{"compound": "H-passivated Si(111) surface with one H per top-layer Si", "system": "ordered monolayer of the alkene C8H3F5 (Si-H* + R-CH=CH2 → Si-CH2CH2R*, R = pentafluorophenyl), 3.13 molecules per nm², 2 per cell", "method": "BEEF-vdW on rev-vdW-DF2 geometries", "remark": "this kind of calculation missed its lab check; such changes were mostly too negative", "WF shift vs. uncoated substrate (flat-band vacuum-level step) [eV]": 0.94}
{"compound": "β-Si3N4(0001) with 6.0 NH2 and 6.0 NH per nm²", "system": "band of the bend of NH bonded to two Si (the 2nd highest in wavenumber of 3 such; 2 modes per cell) at the reacting site after the step N-H* + Si(nPr)Cl3 → N-Si(nPr)Cl2* + HCl, 1.5 nm² cell", "method": "r2SCAN+rVV10", "remark": "not checked against measurements; the product may have lower forms", "infrared intensity I⊥ (per cell, field perpendicular to the surface plane) [km/mol]": 10}
{"compound": "amorphous In-Ga-Zn oxide (In:Ga:Zn = 2:3:1)", "system": "O atom (bonded to 2 Ga and 1 Zn; 2.84 Å from the defect) at an O vacancy holding two H (charge +2; as one H on metal and a hydroxyl; the missing O was bonded to 1 In and 2 Ga; nearest metals Ga at 1.9 Å, In at 2.1 Å, Ga at 2.5 Å, In at 3.1 Å and Ga at 3.5 Å)", "method": "HSE06 on r2SCAN geometries", "remark": "such values missed their lab check; a learned potential made the glass", "¹⁷O QCC (C_Q) [MHz]": 5.80}
{"compound": "the aqueous cleavage of the Si-H bond of Si-H on the dimer of a nine-atom cage cut from Si(100) and capped with H (a cluster model of silicon) by HF with H3O⁺", "system": "3 further explicit waters, etchant at 1 mol/L, its parts already together, direct path with no adduct", "method": "r2SCAN-D4/SMD//B3LYP-D4", "remark": "this method missed its lab check; the change with temperature is unreliable", "lg(k/s⁻¹) per bond from Eyring theory at 80 °C and c(preassociated etchant) = 1 mol/L": -7.0}
{"compound": "aminated monoclinic HfO₂(001) with 3.8 bridging NH₂ and 3.8 bridging OH per nm²", "system": "band of the twist of NH2 bonded to two Hf (mixed with the wag of NH2 bonded to two Hf; 2 modes per cell) at the reacting site before the step N-H* + MoO2Cl2 → N-MoO2Cl* + HCl, 1.1 nm² cell", "method": "DFT-PBEsol", "remark": "not checked against measurements; rough, from few k-points", "integrated IR absorption intensity per cell, summed over both in-plane polarisations [km/mol]": 55}
{"compound": "non-crystalline In-Zn oxide of metal composition In:Zn = 2:1", "system": "mean spectrum of 8 random O atoms, defect-free, quenched sample 6, 1 eV broadening, energy scale calibrated to ZnO's measured peak", "method": "LAK with a full core hole on r2SCAN geometries", "remark": "not checked against measurements; a learned potential made the glass", "O K-edge XAS peak cross-section (1st of 2 peaks) [Mb]": 0.96, "O K-edge absorption cross section at the 2nd of 2 peaks [Mb]": 0.74}
{"compound": "Ni₂Si", "space_group": "No. 62", "system": "Sn impurity, rich limits set by the pure elements or spontaneous vacancies, ignoring other compounds", "method": "DFT-r2SCAN", "remark": "this method missed its lab check; this route is in doubt", "Ni-rich equilibrium activation enthalpy of diffusion via V_Ni, with its most stable site as the zero of energy [eV]": 5.38, "equilibrium activation energy for diffusion by the Ni vacancy mechanism, relative to its most stable site (Si-rich limit) [eV]": 2.22}
{"compound": "Bi cluster with 2 atoms on Rh(111)", "system": "lowest form found, unreacted with the surface", "method": "RPBE", "remark": "the same calculation in r2SCAN+rVV10 missed its lab check", "energy per atom to break the cluster up completely into isolated adatoms on the surface [eV]": 0.00, "adatom detachment energy (one atom, final state an isolated adatom) [eV]": 0.00, "binding energy per atom relative to free atoms (positive = bound) [eV]": 3.63}
{"compound": "interstitial O near the interface of amorphous Al2O3 on amorphous InGa3Zn2O8", "system": "4.4 Å into the amorphous InGa3Zn2O8 from interface 1, bonded to 1 In + 2 O at charge +2, bonded to 1 Ga + 1 In + 1 Zn at charge -2", "method": "DFT-HSE06", "remark": "one site in one model; its depth differs with its charge", "net spin moment, q = +2 [μ_B]": 0.00, "d(O–O), shortest bond of the O atom, q = +2 [Å]": 1.392, "IAO charge on the oxygen atom (q = +2) [e]": -0.01}
{"compound": "gas-phase dissociation Ti(SiH3)(NMe2)3 → Ti(SiH3)(NMe2)2 + NMe2", "method": "ωB97M-V//ωB97X-D3(BJ)", "remark": "not checked against measurements", "bond dissociation energy at 0 K [eV]": 3.47}
{"compound": "hydroxyl-covered (0001) face of alpha-Al₂O₃ with 15.3 bridged OH groups/nm²", "system": "band of the bend of OH bonded to two Al (the highest in wavenumber of 3 such; one mode per cell) at the reacting site before the step O-SiMe3* + Al2Me6 → O-Al2Me5* + SiMe4 (earlier: SiMe3(NMe2) binds at O-H and loses NMe2 as HNMe2), 1.4 nm² cell", "method": "DFT-PBEsol", "remark": "not checked against measurements; rough, from few k-points", "integrated IR absorption intensity per cell, summed over both in-plane polarisations [km/mol]": 61}
{"compound": "RhAl", "space_group": "Pm-3m", "system": "Ir migration by the vacancy mechanism, on Rh's site, paired with a vacancy of Rh", "method": "RPBE on r2SCAN geometries", "remark": "not checked against measurements; activation energies built on it missed their lab check", "3D migration barrier [eV]": 3.86, "highest transition-state energy among the impurity hops, referenced to the ground-state impurity–vacancy complex [eV]": 3.86}
{"compound": "α-GeSe", "space_group": "Pnma", "system": "Nb on Ge's site", "method": "DFT-HSE06", "lowest stable charge state q [e]": -1}
{"compound": "non-crystalline In-Ga oxide of metal composition In:Ga = 3:1", "system": "O atom (bonded to 3 In; to 4 In without the defect; 1.60 Å from the defect) at interstitial H (charge +1; as a hydroxyl; nearest metals In at 2.6 Å, In at 2.6 Å, In at 2.6 Å, In at 2.8 Å and In at 3.2 Å)", "method": "DFT-r2SCAN", "remark": "such values missed their lab check; a learned potential made the glass; includes a lasting rearrangement of the glass", "¹⁷O QCC (C_Q) [MHz]": -1.71, "asymmetry ηQ of the quadrupole coupling tensor": 0.49}
{"compound": "C-type Dy2O3", "system": "palladium on the dysprosium site, at the 8a Wyckoff position with 6 O nearest neighbours, average distance 2.28 Å", "method": "G0W0 from r2SCAN + r2SCAN relaxation energies", "remark": "less sure for a partly filled d or f shell; the host's gap may be too narrow; not converged with the cell's size; not checked against measurements", "(+/0) defect level above the top of the valence band [eV]": 2.41}
{"compound": "Li/Hf co-doped rocksalt AlN with 2.08% Li and 4.17% Hf on the cation sites", "system": "stress-free, one quasi-random Al45Hf2LiN48 cell", "method": "DFT (LDA)", "remark": "not checked against measurements", "a [Å]": 4.045}
{"compound": "the aqueous cleavage of the B-O bond of B(OH)2-OSi(OH)3 (a cluster model of borosilicate glass) by HF2⁻", "system": "no further explicit waters, etchant at 1 mol/L, associative path", "method": "LC-ωPBE-D3(BJ)/SMD//B3LYP-D4", "remark": "this method missed its lab check; with so few waters the separated reactants lie too high, so the etchant seems too reactive", "complexation free energy at 25 °C (reactant complex minus separated reactants) [kJ/mol]": -4.1, "Gibbs free energy of the first transition state (B-F bond formation and H transfer) relative to the separated reactants at 25 °C [kJ/mol]": 27.9, "relative Gibbs energy of the intermediate adduct (25 °C, separated reactants taken as zero) [kJ/mol]": -6.7, "G_rel of transition state 2 (H transfer and B–O bond rupture, 25 °C, zero at the isolated reactants) [kJ/mol]": 52.9, "product-complex free energy at 25 °C, referenced to the free reactants [kJ/mol]": -20.6}
{"compound": "amorphous In-Zn oxide (In:Zn = 5:1)", "system": "O atom (bonded to 3 In; 3.62 Å from the defect) at an O vacancy (charge 0; the missing O was bonded to 4 In; nearest metals In at 1.9 Å, In at 2.3 Å, In at 2.5 Å, In at 2.7 Å and Zn at 3.1 Å)", "method": "DFT-r2SCAN", "remark": "such values missed their lab check; a learned potential made the glass; it may ionize in a larger cell", "¹⁷O QCC (C_Q) [MHz]": 4.92, "asymmetry ηQ of the quadrupole coupling tensor": 0.72}
{"compound": "bixbyite In2O3", "space_group": "Ia-3", "system": "Co on In's site, charge -1, spin 3/2, on the In site with 6 O at a mean 2.19 Å, about C2 symmetry, nucleus: Co with 6 O at 2.09 to 2.24 Å, part of the defect and with the most spin", "method": "PBEsol on HSE06 geometries", "remark": "transition-metal guests' couplings missed their lab check; the orbital term is left out, and may be large", "isotropic hyperfine coupling constant of ⁵⁹Co [MHz]": -136, "anisotropic ⁵⁹Co hyperfine parameter b (A∥ = a + 2b) [MHz]": -14.2}
{"compound": "amorphous In-Ga-Zn-O (In:Ga:Zn = 1:3:2)", "system": "O atom (neighbours Ga at 1.86 Å (which has 4 O), Ga at 1.96 Å (5 O), Ga at 1.98 Å (4 O); 5.26 Å from the defect) at an O vacancy (charge +1; the missing O was bonded to 3 Ga; nearest metals Ga at 2.1 Å, Ga at 2.5 Å, Ga at 2.6 Å, Zn at 2.7 Å and Ga at 3.5 Å)", "method": "HSE06 on r2SCAN geometries", "remark": "not checked against measurements; a learned potential made the glass; this form is never the stable one in HSE06", "¹⁷O a_iso [MHz]": -85.0, "principal ¹⁷O HFCC (smallest in magnitude) [MHz]": -66.0, "¹⁷O hyperfine coupling Ayy (intermediate-magnitude principal value) [MHz]": -66.0, "oxygen-17 principal hyperfine parameter A of largest magnitude [MHz]": -123}
{"compound": "SiO2 on Si0.75Ge0.25(110) strained to Si", "system": "Si atom (bonded to 4 O at 1.59 to 1.63 Å; bonded to the added O; 4.3 Å into the amorphous SiO2 from the interface) at a Si dangling bond (backed by three O) with added OH (charge 0; 4.5 Å into the amorphous SiO2 from the interface) in a stack", "method": "r2SCAN ΔSCF on HSE06 geometries", "remark": "atoms' shifts narrowly missed their lab check; one small model of the interface; the frozen core made Si's shifts 12% too large in test molecules; includes this model's interface dipole", "Si 2p XPS peak shift towards higher binding energy from the mean peak position inside defect-free Si₀.₇₅Ge₀.₂₅ [eV]": 3.48}
{"compound": "H adatom on Ru(101̄5) precovered with 7.4 CH₃ per nm²", "system": "1.35 nm² cell", "method": "r2SCAN+rVV10//rev-vdW-DF2", "remark": "the same calculation in rev-vdW-DF2 missed its lab check on clean surfaces", "E_form (ref. H₂(g)) [eV]": -0.52, "change in adsorbate binding energy from the clean surface (positive = weakened, negative = strengthened) [eV]": 0.24}
{"compound": "Hf(NEtMe)4 adsorbed on bare GaN(10-10)", "system": "coverage 0.55 per nm², intact", "method": "r2SCAN+rVV10 in VASP", "remark": "not checked against measurements; partly dissociated, with a bond stretched by over 18%", "E_slab+ads − E_slab − E_ads,free [eV]": -4.62}
{"compound": "diamond-cubic Ge", "space_group": "No. 227", "system": "point defect Te_Ge, charge +1, 1 unpaired electron", "method": "r2SCAN + T-matrix", "remark": "not checked against measurements; leaves out scattering by the defect's spin or reorientation; sensitive to a small gap between the defect's levels", "lowest resonance frequency in phonon scattering from the phase shifts, including broad resonances [THz]": 4.8}
{"compound": "CH₄* scission to CH₃* + H* on Si-terminated Mo₃Si (110) precovered by 7.4 CH₃ nm⁻²", "system": "1.35 nm² cell", "method": "rev-vdW-DF2", "remark": "this method missed its lab check on clean surfaces' barriers; the layer has a lower arrangement that the search missed; the barrier may be too high, as the path starts above the reactants' lowest state; the layer rearranges into a higher form than its reference, and a lower one may exist", "intrinsic activation energy of the surface step, from the adsorbed reactant [eV]": 1.28, "energy of the activated complex relative to the reactant in the gas phase [eV]": 1.16, "ΔEa,app (covered − clean), with gas-phase reference states [eV]": 0.25}
{"compound": "hydroxylated α-cristobalite SiO₂(101) (single silanols, 4.9 OH/nm²)", "system": "reaction Si-O-H* + Sn(NMe2)4 → Si-O-Sn(NMe2)3* + HNMe2 (next cycle's ligand exchange; following O-H* + SiCl4 → O-SiCl3* + HCl and then O-SiCl3* + H2O → O-SiCl2(OH)* + HCl and then O-SiCl2(OH)* + H2O → O-SiCl(OH)2* + HCl and then O-SiCl(OH)2* + H2O → O-Si(OH)3* + HCl; the grafted Si is bonded to one O of the surface), 1.63 nm² cell", "method": "transition-state theory on r2SCAN+rVV10", "remark": "this method missed its lab check on barriers", "log10(kf/s⁻¹) at 100 °C starting from the adsorbed pre-reaction complex": 10.4, "log10(kf/s⁻¹) at 200 °C starting from the adsorbed pre-reaction complex": 10.9, "log10(kf/s⁻¹) at 300 °C starting from the adsorbed pre-reaction complex": 11.3, "log10(kf/s⁻¹) at 400 °C starting from the adsorbed pre-reaction complex": 11.5}
{"compound": "unsaturated bond on Si coordinated by two Si atoms and one O atom close to where the HfO₂/SiO₂ film meets the Si(001) surface (model 2)", "system": "0.5 Å into the Si from interface 1, the upper (001) face of Si against SiO2, total charge 0, reaction: Si• + HCl → Si-Cl + H", "method": "RPBE", "remark": "one path at one site in one model; not checked against measurements", "EIS − E(DB⁰) − E(HCl, gas) [eV]": 0.31, "ETS − E(DB⁰) − E(HCl, gas) [eV]": 0.79, "EFS − E(DB⁰) − E(HCl, gas) [eV]": 0.50, "E(separated products) − E(separated reactants) [eV]": 0.34}
{"compound": "non-crystalline In-Zn oxide of metal composition In:Zn = 1:2", "system": "Zn atom (bonded to 4 O at 1.96 to 2.11 Å), defect-free, quenched sample 5", "method": "r2SCAN with semicore states", "remark": "such values missed their lab check; a learned potential made the glass; the sign means little, as η is near 1", "⁶⁷Zn C_Q [MHz]": 24.1}
{"compound": "gaseous Ru(CO)4(py)", "system": "name: tetracarbonyl(pyridine)ruthenium", "method": "ωB97X-D3(BJ)", "shortest Ru–C bond length (central atom to ligand) [Å]": 1.879, "longest Ru(center)–C(ligand) distance [Å]": 1.942, "internuclear separation R(Ru–N) [Å]": 2.187, "C-Ru-C bond angle (min.) [°]": 90, "maximum bond angle θ(C-Ru-C) [°]": 122, "min ∠C-Ru-N [°]": 86}
{"compound": "bare monoclinic ZrO2(001)", "system": "etch step *Zr + *OH + HCl(g) → *Zr-Cl + H2O(g) (HCl turning OH into H2O; once the site has reacted with 1 HCl), 1.07 nm² cell", "method": "transition-state theory on HSE06-D3(BJ)//r2SCAN+rVV10", "remark": "not checked against measurements; a lower path may exist; the reference surface relaxed to a lower form; the surface is metastable, as it has a lower form; this method's largest rise lies between other states", "log₁₀[k(25 °C)/s⁻¹] for reaction from the adsorbed complex": 7.6, "log₁₀[k(250 °C)/s⁻¹] for reaction from the adsorbed complex": 9.4, "log₁₀[k(600 °C)/s⁻¹] for reaction from the adsorbed complex": 10.4}
{"compound": "Si_Hf at the 180° domain wall on (010) in polar orthorhombic Hf₀.₅Zr₀.₅O₂ (space group Pca2_1)", "system": "with the tetragonal pattern reversed and the polar layers in register, which is locally Pbca, cations ordered in planes that alternate along c, at +1% biaxial strain across the polar axis, charge 0, defect at (0, 0, 0) of the non-polar parent's cell, one defect per 53 Å² of wall, wall moving with oxygen crossing the cation plane", "method": "r2SCAN+rVV10", "remark": "not checked against measurements", "barrier to domain-wall motion in the defect-free reference, same wall area [eV]": 0.780}
{"compound": "substitutional Rh at a site 2.3 Å below the Pt(111) surface", "method": "rev-vdW-DF2", "h_Rh above the clean-surface top atomic plane [Å]": -2.32, "distance of Rh from the ideal lattice position [Å]": 0.02, "distance from the rhodium atom to its nearest platinum neighbor [Å]": 2.76, "Bader net atomic charge Q(Rh) [e]": 0.28, "maximum displacement of the host atoms [Å]": 0.04}